DFT results

formula, space group, case, method, remark, result
SiBr2N(CH3)2* → SiBrN(CH3)2* + Br* on Si-terminated TiSi(210) (b < c < a), -, -, harmonic transition-state theory on RPBE//rev-vdW-DF2, -, decadic logarithm of the forward rate coefficient in s⁻¹ at 200 °C 12.4; decadic logarithm of the forward rate coefficient in s⁻¹ at 300 °C 12.4; decadic logarithm of the forward rate coefficient in s⁻¹ at 400 °C 12.4; log10 of the reverse reaction rate per site in s⁻¹ at unit coverages and 300 °C 12.3
gaseous TaO2(OH)⁻, -, "doublet, anion of: hydroxodioxotantalum", ωB97X-D3(BJ), -, net atomic charge of tantalum in the Hirshfeld scheme 0.38 e; q_Hirshfeld of each terminal O on the central Ta -0.56 e; net Hirshfeld charge of the hydroxide ligand -0.27 e; integrated spin density on the Ta atom (Hirshfeld partitioning) 0.98; Hirshfeld spin population on each terminal O atom bonded to the central Ta 0; Hirshfeld spin on the coordinated OH group 0.02
elementary step Al(CH3)3F* + RuF4* → Al(CH3)2F* + Ru(CH3)F4* on Al-terminated RuAl(100), -, -, RPBE//rev-vdW-DF2, this method puts whole depositions too far uphill, "surface reaction energy ΔE, each adsorbate in its own cell -0.16 eV"
Sr2Pd2Al, Fdd2, "r2SCAN structure, axes c < a < b", r²SCAN + spin-orbit coupling, -, ballistic conductance per unit area across the (001) plane 0.195 ×10¹⁵ S/m²; ballistic conductance per unit area across the (100) plane 0.220 ×10¹⁵ S/m²; ballistic conductance per unit area across the (010) plane 0.303 ×10¹⁵ S/m²; ballistic conductance per unit area across the (110) plane 0.248 ×10¹⁵ S/m²; ballistic conductance per unit area across the (101) plane 0.208 ×10¹⁵ S/m²; ballistic conductance per unit area across the (011) plane 0.218 ×10¹⁵ S/m²
AlF adsorbed on Mo(110), -, -, RPBE//rev-vdW-DF2, the same calculation in rev-vdW-DF2 missed its lab check on binding energies, Gibbs adsorption energy within the harmonic approximation at 200 °C and 10 Pa -1.15 eV; Gibbs adsorption energy within the harmonic approximation at 300 °C and 10 Pa -0.93 eV; Gibbs adsorption energy within the harmonic approximation at 400 °C and 10 Pa -0.71 eV
one Zn atom on free-standing monolayer 1H-MoS2 with Re in place of one Mo, -, -, HSE06+rVV10 on r²SCAN+rVV10 geometries, not checked against measurements, barrier to cross the sheet from its landing position 3.95 eV
gaseous Mn(CO)4⁺, -, "quintet, cation of: tetracarbonylmanganese", PBE0-D3(BJ)//ωB97X-D3(BJ), "the singlet is spin-contaminated, so the true gap may differ much; a ground state's spin is unsure", E(singlet) − E(quintet) 0.36 eV
Fe(CO)4⁻ + H2O channel of dissociative attachment to Fe(CO)4(OH2) in the gas phase, -, -, ωB97M-V//ωB97X-D3(BJ), not checked against measurements; the double hybrid and the other functionals disagree, reaction threshold energy from thermochemistry at 0 K -1.59 eV
Al3YN4, Cm, "O interstitial, an ordered alloy", r²SCAN with HSE06 band edges, a lower state may be missing; a further charge may be stable, max. stable charge state q 0.00 e; lowest stable defect charge state -2 e
"dimerized Si(100) (2×1) with a monolayer of H, one on each dimer atom", -, "surface Si atom (bonded to 3 Si, and to Si of the adsorbate; 0.1 Å above the adsorbate-free surface's top heavy atom) beside the adsorbed product of the step Si-H* + SiMe3(NMe2) → Si-SiMe3* + HNMe2, coverage 0.85 per nm²", HSE06 ΔSCF on r²SCAN+rVV10 geometries, "its lab check passed, but had no case like this; the product may have lower forms", binding energy E_b of the silicon 2p3/2 level with respect to the vacuum level of the surface without adsorbates (calibrated to one measured line) 103.87 eV; silicon 2p3/2 core-electron binding energy shift (ΔCEBE) from the same level in the substrate -0.04 eV
elementary step TiNF3* → TiNF2* + F* at the N/Ti-terminated (100) surface of TiN, -, -, rev-vdW-DF2, -, "breaking Ti-F bond distance at the TS 3.59 Å; magnitude of the imaginary vibrational wavenumber at the saddle point, slab kept rigid 129 cm-1; q_ads(TS), net Bader charge -1.52 e; ZPE correction to the forward barrier -0.02 eV"
the aqueous equilibrium [CoF(H2O)5]⁺ ⇌ [CoF(OH)(H2O)4] + H⁺, -, -, ωB97M-V/C-PCM//B3LYP-D4 with no outer waters and a literature proton hydration energy, the same calculation in ωB97M-V/SMD missed its lab check, acidity constant pK_a at 25 °C 10.8
WHF2 + F⁻ channel of DEA to gaseous WHF3, -, -, CCSD(T)//ωB97X-D3(BJ), not checked against measurements; a ground state's spin is unsure, reaction threshold energy from thermochemistry at 0 K 2.18 eV
gas-phase dissociation AlCl(OtBu)⁺ (rearranged) → AlCl + OtBu⁺ (rearranged), -, -, ωB97M-V//ωB97X-D3(BJ), "not checked against measurements; unsure, as CCSD(T) disagrees", E_diss at 0 K 1.69 eV
amorphous In-Ga-Zn oxide (In:Ga:Zn = 2:3:1), -, "O atom (bonded to 2 In and 2 Zn at 1.97 to 2.09 Å), defect-free, quenched sample 1", r²SCAN, such values missed their lab check; a learned potential made the glass, C_Q (e²qQ/h) of ¹⁷O 2.70 MHz; electric-field-gradient (EFG) asymmetry η 0.72
Ruddlesden-Popper Sr3Ti2O7 with 4 Pb for Sr in 2 formula units, -, "lowest arrangement found, stress-free, space group P-1, the ideal Ruddlesden-Popper cell's axes a ≤ b", GGA-PBEsol, not checked against measurements; functionals give different space groups, "unit-cell edge length a 3.876 Å; cell parameter along the b axis 4.033 Å; cell parameter along the c axis 20.422 Å; volume per formula unit 158.74 Å^3; average bond angle at the anions bridging octahedra 170.8 °; largest deviation of α, β or γ from 90° 6.1 °"